r²SCAN+rVV10 predicts that C₉H₁₀N₃O₉Sm [No. 2] has a hole DOS effective mass of 10 mₑ, a NV (300 K) of 7.9e+20 cm⁻³ and an energy separation between the two highest valence bands of 0.04 eV.

r²SCAN+rVV10 gives Be₄(P₂S₆)₃ [No. 12] a hole DOS effective mass of 3.9 mₑ, a NV (300 K) of 1.9e+20 cm⁻³ and an energy separation between the two highest valence bands of 0.02 eV.

r²SCAN+rVV10 predicts that C₂H₂AgClN₂S₂ [No. 19] has a hole DOS effective mass of 3.8 mₑ, a NV (300 K) of 1.9e+20 cm⁻³ and an energy separation between the two highest valence bands of 0.00 eV.

r²SCAN+rVV10 predicts that TbTmS₂Cl₂ [No. 25] has a hole DOS effective mass of 2.0 mₑ, a NV (300 K) of 6.9e+19 cm⁻³ and an energy separation between the two highest valence bands of 0.02 eV.

r²SCAN+rVV10 predicts that C₁₀H₁₄N₃NaO₅S [No. 2] has a hole DOS effective mass of 13 mₑ, a NV (300 K) of 1.2e+21 cm⁻³ and an energy separation between the two highest valence bands of 0.03 eV.

r²SCAN+rVV10 gives ZrSnF₆ [No. 67] a hole DOS effective mass of 3.1 mₑ, a NV (300 K) of 1.4e+20 cm⁻³ and an energy separation between the two highest valence bands of 0.28 eV.

r²SCAN+rVV10 gives C₄H₃N₃O₄Zn [No. 29] a hole DOS effective mass of 6.6 mₑ, a NV (300 K) of 4.2e+20 cm⁻³ and an energy separation between the two highest valence bands of 0.00 eV.

r²SCAN+U predicts that CaCrO₂I [No. 12] has a hole DOS effective mass of 9.7 mₑ, a NV (300 K) of 7.5e+20 cm⁻³ and an E(VB) − E(VB−1) in the spin channel of the valence-band maximum of 0.12 eV.

r²SCAN+rVV10 predicts that Tl₂ReBr₆ [No. 2] has a hole DOS effective mass of 5.5 mₑ, a NV (300 K) of 3.2e+20 cm⁻³ and an E(VB) − E(VB−1) in the spin channel of the valence-band maximum of 0.00 eV.

r²SCAN+rVV10 predicts that Dy(NO₃)₃ [No. 14] has a hole DOS effective mass of 11 mₑ, a NV (300 K) of 9e+20 cm⁻³ and an energy separation between the two highest valence bands of 0.00 eV.

r²SCAN+rVV10 predicts that NiN₂Se₂ [No. 12] has a hole DOS effective mass of 2.1 mₑ, a NV (300 K) of 7.5e+19 cm⁻³ and an energy separation between the two highest valence bands of 0.02 eV.

r²SCAN+rVV10 gives KH₂ICl₈ [No. 2] a hole DOS effective mass of 3.0 mₑ, a NV (300 K) of 1.3e+20 cm⁻³ and an energy separation between the two highest valence bands of 0.37 eV.